SrMg2GaSi [I4mm] was studied in r²SCAN, where its ρλ product along the least favorable axis equals 38.9 ×10⁻¹⁶ Ω m².
Within r²SCAN, SrAu2Al3 [C2/m] is found to have a ρλ product along the least favorable axis of 26.4 ×10⁻¹⁶ Ω m².
Within r²SCAN, ScTaAl [P4/nmm] is found to have a ρλ product along the least favorable axis of 60.5 ×10⁻¹⁶ Ω m².
Within r²SCAN, NbIr6Zn5 [Cmmm] is found to have a ρλ product along the least favorable axis of 15.7 ×10⁻¹⁶ Ω m².
CaAu6In5 [C2/m] was studied in r²SCAN, where its ρλ product along the least favorable axis equals 23.7 ×10⁻¹⁶ Ω m².
Sr6MgAg5 [Immm] was studied in r²SCAN, where its ρλ product along the least favorable axis equals 15.4 ×10⁻¹⁶ Ω m².
ZrPtAu [I4mm] was studied in r²SCAN, where its ρλ product along the least favorable axis equals 16.3 ×10⁻¹⁶ Ω m².
Within r²SCAN, YIrIn4Ga [P4/mmm] is found to have a ρλ product along the least favorable axis of 22.9 ×10⁻¹⁶ Ω m².
YRhGa3Ge [I4mm] was studied in r²SCAN, where its ρλ product along the least favorable axis equals 49.5 ×10⁻¹⁶ Ω m².
CaRhGa6 [P4/mmm] was studied in r²SCAN, where its ρλ product along the least favorable axis equals 21.9 ×10⁻¹⁶ Ω m².
Within r²SCAN, Mg2HfCo9 [R-3m] is found to have a ρλ product along the least favorable axis of 13.1 ×10⁻¹⁶ Ω m² and a current spin polarization of 49 %.
GdY2Rh2PdTl3 [Amm2] was studied in r²SCAN, where its ρλ product along the least favorable axis equals 24.4 ×10⁻¹⁶ Ω m² and its current spin polarization equals 16 %.
Within r²SCAN, Rb2Zn3AcF12 [R-3m] is found to have a ρλ product along the least favorable axis of 895 ×10⁻¹⁶ Ω m² and a current spin polarization of -100 %.
Within r²SCAN, CaZn12 [I4/mmm] is found to have a ρλ product along the least favorable axis of 16.0 ×10⁻¹⁶ Ω m².
Within r2SCAN+rVV10, La4IrAsTe2 [P2/m] is found to have a ρλ product along the least favorable axis of 56.2 ×10⁻¹⁶ Ω m² and a current spin polarization of -2 %.
LaFe2GeN [Cmcm] was studied in r²SCAN, where its ρλ product along the least favorable axis equals 786 ×10⁻¹⁶ Ω m².
MgZrBi2 [P4/mmm] was studied in r2SCAN+rVV10, where its ρλ product along the least favorable axis equals 15.5 ×10⁻¹⁶ Ω m².
Sr3Pt3Al [Cmcm] was studied in r²SCAN, where its ρλ product along the least favorable axis equals 43.0 ×10⁻¹⁶ Ω m².
Within r²SCAN, TiPd8Zn2 [C2/m] is found to have a ρλ product along the least favorable axis of 23.5 ×10⁻¹⁶ Ω m².
Within r²SCAN, NaAuP [C2/m] is found to have a ρλ product along the least favorable axis of 489 ×10⁻¹⁶ Ω m².
Within r²SCAN, La2MgPt2Zn3 [Cm] is found to have a ρλ product along the least favorable axis of 35.6 ×10⁻¹⁶ Ω m².
Sc4BiSe2 [Cmcm] was studied in r²SCAN, where its ρλ product along the least favorable axis equals 58.6 ×10⁻¹⁶ Ω m².
Within r²SCAN, Y2CuSe [Cmcm] is found to have a ρλ product along the least favorable axis of 56.5 ×10⁻¹⁶ Ω m².
Y8C3O [R-3m] was studied in r2SCAN+rVV10, where its ρλ product along the least favorable axis equals 67.3 ×10⁻¹⁶ Ω m².
Within r²SCAN, VMnAs2 [P-3m1] is found to have a ρλ product along the least favorable axis of 33.3 ×10⁻¹⁶ Ω m² and a current spin polarization of 23 %.
Mg2GaAl [C2/m] was studied in r²SCAN, where its ρλ product along the least favorable axis equals 10.0 ×10⁻¹⁶ Ω m².
CuZn5Ga [C2/c] was studied in r²SCAN, where its ρλ product along the least favorable axis equals 18.1 ×10⁻¹⁶ Ω m².
Mg9In2Bi [P4/mmm] was studied in r²SCAN, where its ρλ product along the least favorable axis equals 14.3 ×10⁻¹⁶ Ω m².
Pd3AuSb [C2/c] was studied in r²SCAN, where its ρλ product along the least favorable axis equals 22.8 ×10⁻¹⁶ Ω m².
Within r²SCAN, Sc2RhSn6 [Cmmm] is found to have a ρλ product along the least favorable axis of 24.8 ×10⁻¹⁶ Ω m².
Within r2SCAN+rVV10, La3Sb2Se [Immm] is found to have a ρλ product along the least favorable axis of 30.6 ×10⁻¹⁶ Ω m².
Within r2SCAN+rVV10, RhVSe4 [Cm] is found to have a ρλ product along the least favorable axis of 210 ×10⁻¹⁶ Ω m².